rev-vdW-DF2 predicts that the B/Ta(110) penetration TS (boron coverage 1.6 nm⁻², connecting the most favorable sites at most 2.15 Å and 2.15–4.3 Å beneath the surface) has a maximum displacement of the host atoms of 0.49 Å and an E_strain(host) of 2.11 eV.
r²SCAN+rVV10//rev-vdW-DF2 gives the decomposition of chemisorbed or physisorbed SiF3I to surface-bound SiF2I and F on Ni/Si-terminated NiSi(111) (remark: not checked against measurements) a reaction energy for separately adsorbed reactants and products of -1.43 eV.